Computed values

cesium rhodium sulfide CsRhS2 (#166) by HSE06 -> calculated band-gap energy 2.1 eV
ZrNb2Sb (Cmcm) by r²SCAN -> imaginary part of the interband dielectric function at 0.5 eV 67, imaginary part of the interband dielectric function at 0.75 eV 53, imaginary part of the interband dielectric function at 1 eV 39, imaginary part of the interband dielectric function at 1.25 eV 36, imaginary part of the interband dielectric function at 1.5 eV 28, imaginary part of the interband dielectric function at 2 eV 20
CePrGeBr2 (P3m1) by HSE06 (remark: 4f levels left out) -> calculated minimum direct energy gap 0.60 eV
Cs2Se3S2 (#12) by r²SCAN+rVV10 -> Cs 5p PDOS per atom integrated over occupied states 6.0, cesium 5p band centre (filled states only, Fermi level at zero) -8.52 eV, Se 4p PDOS per atom integrated over occupied states 4.3, selenium 4p band centre (filled states only, Fermi level at zero) -3.01 eV, S 3p PDOS per atom integrated over occupied states 4.5, sulfur 3p band centre (filled states only, Fermi level at zero) -3.20 eV
Mg-Al compound Mg4Al3 (#12) by r²SCAN -> first-neighbor distance r(Mg–Al) 2.97 Å, minimum Mg–Mg interatomic distance 2.98 Å
Bi4As2S3 (#164) by r²SCAN+rVV10 -> CBM effective mass 0.14 m_e
K2NaNbOF5 (#107) by r²SCAN -> total magnetic moment per atom 0.0 μ_B/atom
TaNbPdPt (P4mm) by r²SCAN -> Ta 5d PDOS per atom integrated over occupied states 3.8, tantalum 5d band centre (filled states only, Fermi level at zero) -3.00 eV, Nb 4d PDOS per atom integrated over occupied states 4.1, niobium 4d band centre (filled states only, Fermi level at zero) -2.63 eV, Pd 4d PDOS per atom integrated over occupied states 9.1, palladium 4d band centre (filled states only, Fermi level at zero) -3.80 eV
Nb-V-Mo compound Nb4VMo (#164) by r²SCAN -> calculated band-gap energy 0.0 eV
rubidium potassium cadmium fluoride RbK2CdF5 (#71) by r²SCAN -> K NQCC (absolute value) 3.14 MHz, highest-frequency K NQR line 1.62 MHz, EFG tensor eigenvalue V_zz for Cd 1.86 ×10²¹ V/m², electric field gradient asymmetry η at the cadmium nucleus 0.69
AuNbS2 (P63/mmc) by HSE06 -> calculated band-gap energy 0.2 eV
ruthenium molybdenum sulfide RuMo2S4 (#2) by r²SCAN shifted to the HSE06 gap -> zero-frequency electronic refractive index 3.80, optical permittivity ε_opt 14.4, refractive index at 589 nm 4.55, Δn(λ → ∞) 0.262, optical anisotropy Δn (589 nm) 1.197, direct optical absorption onset E_onset at 1 μm⁻¹ 1.08 eV
ordered Hf0.5Zr0.5Cu3 (#148) by r²SCAN -> average volume of hafnium atoms by Bader partitioning 14.1 Å^3, average volume of zirconium atoms by Bader partitioning 13.9 Å^3, average volume of copper atoms by Bader partitioning 14.2 Å^3
KNaZrSe3 (C2/c) by r²SCAN+rVV10 -> electron DOS effective mass 2.0 m_e, effective density of states at the conduction band edge at 300 K 7e+19 cm⁻³, splitting between the lowest and second-lowest conduction bands 0.49 eV, effective mass (holes) 0.80 m_e, m_h* (DOS) 0.81 m_e, valence band effective density of states N_v at 300 K 1.8e+19 cm⁻³
iron cobalt zinc boride FeCo5Zn2B2 (#127) by r²SCAN -> density of states at the Fermi energy 0.45 per eV per atom
Sc-Mg-Rh-Ir compound Sc4MgRhIr2 (#166) by r²SCAN -> wavelength of the dip in R(λ) 440 nm, reflectivity at the bottom of the spectral dip 33 %
Sc2MgZnGa2 (P-6m2) by r²SCAN -> first-neighbor distance r(Mg–Ga) 2.55 Å, first-neighbor distance r(Zn–Ga) 2.55 Å, first-neighbor distance r(Sc–Zn) 3.01 Å
rhodium ruthenium sulfide RhRuS4 (#14) by HSE06 -> largest unsigned sphere-projected magnetic moment among rhodium sites 0.57 μ_B
yttrium nickel silicide YNi3Si2 (#194) by r²SCAN -> first-neighbor distance r(Ni–Si) 2.26 Å, minimum Ni–Ni interatomic distance 2.51 Å, first-neighbor distance r(Y–Si) 3.00 Å
C16H16N2O2S (#2) by r²SCAN+rVV10 -> first-neighbor distance r(H–N) 1.02 Å, first-neighbor distance r(C–H) 1.08 Å, first-neighbor distance r(C–O) 1.23 Å, first-neighbor distance r(C–N) 1.34 Å, minimum C–C interatomic distance 1.39 Å, first-neighbor distance r(C–S) 1.68 Å
Y6RhSe3S2 (#12) by r²SCAN -> 4d-projected local density of states at the Fermi level per eV per yttrium atom 0.61, 4d-projected local density of states at the Fermi level per eV per rhodium atom 0.17, 4p-projected local density of states at the Fermi level per eV per selenium atom 0.075, 3p-projected local density of states at the Fermi level per eV per sulfur atom 0.049
Ta-W-Fe compound Ta3W2Fe (#123) by r²SCAN -> largest sphere-integrated spin magnetisation 1.75 μ_B
PdAuO2 (C2/m) by HSE06 -> calculated minimum direct energy gap 0.95 eV, calculated E_g (with SOC) 0.46 eV, calculated SOC-corrected minimum direct gap 0.86 eV
Ti3NbGa (P21/m) by r²SCAN -> 3d-projected local density of states at the Fermi level per eV per titanium atom 0.88, 4d-projected local density of states at the Fermi level per eV per niobium atom 0.92, 4s-projected local density of states at the Fermi level per eV per gallium atom 0.029, 4p-projected local density of states at the Fermi level per eV per gallium atom 0.42